gaseous AsCl3, name: arsenic trichloride
functional: r2SCAN-D4//ωB97X-D3(BJ)
remark: this method's mean absolute error is over its lab check's limit
VIE: 10.54 eV

gas-phase reaction MoCpEt(CO)3 + NH3 → MoCp(NH2)(CO)3 + C2H6
functional: CCSD(T)//PBE0-D3(BJ)
remark: not checked against measurements
reaction enthalpy at 298 K: 0.2 kJ/mol

dissociation of adsorbed CH3CH(CH)NC(CH3)NCH(CH2)CH3 into adsorbed CH3CH(CH)NC(CH3)NCH(CH)CH3 and H on Co(0001)
functional: r2SCAN+rVV10//rev-vdW-DF2
remark: not checked against measurements; its magnetic state may differ from rev-vdW-DF2's
reaction energy for separately adsorbed reactants and products: -0.40 eV

(100) surface of β-ZrF4, reaction Zr* + 4 F* + 2 HBr(g) → Zr vacancy + ZrF2Br2(g) + 2 HF(g) at a top Zr atom (originally bonded to 6 F), surface unit cell of 1.54 nm²
functional: HSE06-D3(BJ)//r2SCAN+rVV10
remark: r2SCAN+rVV10 missed its lab check on which materials etch
overall reaction energy, normalized per atom removed: 3.34 eV

dissociation of adsorbed CH2CO into adsorbed CH2C and O on Rh(111)
functional: non-spin-polarized r2SCAN+rVV10//rev-vdW-DF2
remark: the same calculation in rev-vdW-DF2 missed its lab check; these minima needn't be the lowest
intrinsic forward barrier from the minimum immediately before the transition state: 1.402 eV
activation energy for the back reaction from the local minimum just after the saddle point: 1.439 eV

gas-phase dissociation ZrF2(NMe2)2⁺ → ZrF2(NMe2)⁺ + NMe2
functional: ωB97M-V//ωB97X-D3(BJ)
remark: not checked against measurements
ΔE_diss(0 K): 2.75 eV

rearranged form of bare C54-TiSi2(001), after adsorbing 15.3 H per nm², removal of one surface atom as Ti(g), surface unit cell of 1.57 nm²
functional: rev-vdW-DF2//r2SCAN+rVV10
remark: not checked against measurements; a rebuilt layer, which a real surface needn't reach; an upper bound
energy cost of removal at the easiest site found, with any ligands abstracted from the surface: 7.32 eV

amorphous phase of In-Ga-Zn-O with 5:1:6 cation stoichiometry, Zn atom (bonded to 4 O; 3.19 Å from the defect) at interstitial H (charge -1; as a hydroxyl; nearest metals Zn at 2.5 Å, In at 2.6 Å, In at 2.6 Å, Ga at 2.7 Å and Zn at 2.9 Å)
functional: r2SCAN meta-GGA
remark: such values missed their lab check; a learned potential made the glass; it may ionize in a larger cell; metals trap two of the electrons, and in HSE06 such forms are almost never as stable as charge +1
⁶⁷Zn quadrupole coupling constant (C_Q): 18.3 MHz
asymmetry parameter of the nuclear quadrupole interaction: 0.55

the aqueous oxidation of the Si-Si bond of SiH(SiH3)(OH)-SiH3 (a cluster model of silicon) by HO2⁻, 3 further explicit waters, etchant at 1 mol/L, multistep oxidation
functional: ωB97M-V/SMD//B3LYP-D4
remark: this method missed its lab check
G(reactant complex) − G(separated reactants) at 25 °C: -14.0 kJ/mol
Gibbs free energy of the first transition state (Si-O bond formation) relative to the separated reactants at 25 °C: 14.2 kJ/mol
ΔGIM relative to the sum of the isolated reactants (adduct intermediate, T = 25 °C): 1.3 kJ/mol
ΔG(25 °C) for separated reactants → TS2 (Si–Si and O–O cleavage with Si–O formation and H transfer): 14.8 kJ/mol
Gibbs free energy change from the separated reactants to the product complex at 25 °C: -544.1 kJ/mol

HfO2:In (Pca2₁, 18.8% cation-site substitution, 4.69% of O sites vacant for charge balance), fully relaxed (zero stress), one Hf26In6O61 SQS realization, single ferroelectric domain, Voigt axes 1 ∥ long lattice vector and 3 ∥ P counted from fluorite
functional: DFT (PBEsol)
remark: not checked against measurements; functionals disagree widely
piezoelectric constant e33: 0.11 C/m²

NiAl in Pm-3m, no. 221, constant hydrostatic P = 4 GPa, tension ∥ [100], other σij relaxed, σ and ε referenced to the state under P alone
functional: r2SCAN meta-GGA
remark: past the first instability in r2SCAN
enthalpy per atom at 40% tensile strain relative to zero strain: 352.1 meV per atom
enthalpy per atom at 42.5% tensile strain relative to zero strain: 404.8 meV per atom
enthalpy per atom at 45% tensile strain relative to zero strain: 461.3 meV per atom
enthalpy per atom at 47.5% tensile strain relative to zero strain: 520.9 meV per atom
enthalpy per atom at 50% tensile strain relative to zero strain: 583.3 meV per atom
enthalpy per atom at 52.5% tensile strain relative to zero strain: 647.8 meV per atom

Fe (single atom) / free-standing pristine 1L InSe, landing site, 64 atoms in the sheet supercell
functional: HSE06+rVV10 on r2SCAN+rVV10 geometries
remark: the spin state depends on the k-mesh
HOMO energy relative to the vacuum level on the atom's side: -4.28 eV
LUMO level, with the atom-side vacuum level as zero: -4.08 eV